DFT results

crystal	space group	method	result
C8H10Br2Cl4N6O2Pd	P-1	r2SCAN+rVV10	number of electrons in occupied 4d states per Pd atom 8.8; centre of gravity of the occupied Pd 4d states with respect to the top of the valence band -1.37 eV; number of electrons in occupied 2p states per C atom 2.1; centre of gravity of the occupied C 2p states with respect to the top of the valence band -6.15 eV; number of electrons in occupied 2p states per O atom 4.6; centre of gravity of the occupied O 2p states with respect to the top of the valence band -3.39 eV
Ba2Pt4AgSn3	P-4m2	DFT (r2SCAN)	number of electrons in occupied 5s states per Sn atom 1.6; occupied Sn 5s band center relative to the Fermi level -7.61 eV; number of electrons in occupied 5p states per Sn atom 2.9; occupied Sn 5p band center relative to the Fermi level -3.19 eV
LaIr2B2N	I4/mmm	DFT (r2SCAN)	number of electrons in occupied 2p states per B atom 2.2; occupied B 2p band center relative to the Fermi level -5.28 eV; number of electrons in occupied 2p states per N atom 4.1; occupied N 2p band center relative to the Fermi level -5.25 eV
Fe5MnTa6	Immm	DFT (r2SCAN)	number of electrons in occupied 5d states per Ta atom 4.0; occupied Ta 5d band center relative to the Fermi level -2.82 eV; number of electrons in occupied 3d states per Mn atom 6.0; occupied Mn 3d band center relative to the Fermi level -1.92 eV; number of electrons in occupied 3d states per Fe atom 6.8; occupied Fe 3d band center relative to the Fermi level -2.17 eV
Ga3AgCu4Ca2	P-4m2	DFT (r2SCAN)	number of electrons in occupied 3d states per Cu atom 9.7; occupied Cu 3d band center relative to the Fermi level -3.20 eV; number of electrons in occupied 4d states per Ag atom 9.8; occupied Ag 4d band center relative to the Fermi level -5.27 eV; number of electrons in occupied 4s states per Ga atom 1.5; occupied Ga 4s band center relative to the Fermi level -6.38 eV
Pb(H2SO4)(HSO4)2	P-1	r2SCAN+rVV10	number of electrons in occupied 6s states per Pb atom 1.9; centre of gravity of the occupied Pb 6s states with respect to the top of the valence band -4.22 eV; number of electrons in occupied 6p states per Pb atom 0.8; centre of gravity of the occupied Pb 6p states with respect to the top of the valence band -4.74 eV; number of electrons in occupied 1s states per H atom 0.4; centre of gravity of the occupied H 1s states with respect to the top of the valence band -8.51 eV
Cd2YbGd	Fm-3m	DFT (r2SCAN)	number of electrons in occupied 4f states per Yb atom 13.8; occupied Yb 4f band center relative to the Fermi level -0.38 eV; number of electrons in occupied 4d states per Cd atom 9.9; occupied Cd 4d band center relative to the Fermi level -9.01 eV
W2U11Li8Na2O44	P-1	DFT (r2SCAN)	number of electrons in occupied 2p states per O atom 4.5; centre of gravity of the occupied O 2p states with respect to the top of the valence band -2.53 eV